Calculated properties

DFT (r2SCAN) predicts that AsLuS2 (Cm, #8) has a transverse sound velocity vt of the polycrystalline aggregate of 1.798 km/s and a Debye temperature from elastic constants of 200.6 K. DFT (r2SCAN) gives Cs2AgTaSe4 (Fddd) a transverse sound velocity vt of the polycrystalline aggregate of 1.167 km/s and a Debye temperature from elastic constants of 117.2 K. DFT (PBEsol) predicts that BiInS3 (Pnma, #62) has a transverse sound velocity vt of the polycrystalline aggregate of 1.690 km/s and a Debye temperature from elastic constants of 196.4 K. PET-OMAD-S (machine-learned potential) predicts that Al3Ir4Sc (Im-3m, #229) has a transverse sound velocity vt of the polycrystalline aggregate of 2.943 km/s and a Debye temperature from elastic constants of 404.5 K.